Computed values

Task: estimate the DFT-r2SCAN result for AgPd₄Sn (space group F4̄3m) (remark: without LO-TO splitting).
Answer: ω_max(Γ) 308 cm⁻¹

Task: estimate the N12 result for ScNi₂Si₃ (space group I4/mmm) (+1% uniaxial strain parallel to [100]).
Answer: volume 14 Å3/atom

Q: What does DFT-r2SCAN give for Fe₅RhPt₂ (space group I4/mmm) (remark: doubtful: it includes the strain energy of another functional's geometry)?
A: The E_form is -0.2 eV per atom.

Task: estimate the DFT-HSE06 result for BaSrRhH₅ (space group Imm2).
Answer: E_form -0.7 eV per atom

Task: estimate the SevenNet-0+D3(BJ) (machine-learned potential) result for AgAlSiO₄ (space group I4̄).
Answer: bulk modulus 77 GPa

Task: estimate the r2SCAN+SOC result for Ga₃AlBN₅ (space group R3m).
Answer: E_form -0.7 eV per atom

Q: What does PET-OMat-S (machine-learned potential) give for W3Mo3Pt2 (space group P-4m2) (+2.4% biaxial strain in the (001) plane)?
A: The energy difference ΔE with respect to the unstrained lattice is 10.09 meV/atom and the average in-plane stress (σxx + σyy)/2 (tensile > 0) is 4.052 GPa.

Q: What does r2SCAN+D3(BJ)-ATM give for C₁₆H₁₆N₂S₄ (space group P1̄)?
A: The calculated Eg^dir is 2.111 eV.

Q: What does r2SCANh give for Sn3Ge3Se5Te (space group P4mm)?
A: The calculated energy band gap is 0.6 eV.

Task: estimate the MACE-MPA-0 (machine-learned potential) result for Ag₃POSe₃ (space group Cm).
Answer: E_form -0.4 eV per atom

Task: estimate the DFT (LDA) result for ZrTaS₂Te₂ (space group P3m1).
Answer: DOS near EF (about ±0.2 eV) 0.605 states/eV per atom

Task: estimate the LAK result for Ag8Li (space group P-3m1).
Answer: DOS near EF (about ±0.2 eV) 0.266 states/eV per atom

Task: estimate the PET-OMat-S (machine-learned potential) result for Mn₂FeAs (space group F4̄3m) (+3% biaxial strain parallel to (110), zero out-of-plane strain).
Answer: energy difference ΔE with respect to the unstrained lattice 23.29 meV/atom and average in-plane stress (σxx + σyy)/2 (tensile > 0) 9.319 GPa

Task: estimate the DFT-r2SCAN result for Sr₃Ca₃As₄Bi₂ (space group P6̄2m).
Answer: volume 32 Å3/atom

Task: estimate the r2SCAN+D4 result for Al₄P₃Bi (space group I4̄2m) (remark: doubtful: it includes the strain energy of another functional's geometry).
Answer: E_form -0.5 eV per atom

Q: What does DFT-PBEsol give for Gd₂B₃C₂ (space group Cmmm)?
A: The volume is 12 Å3/atom.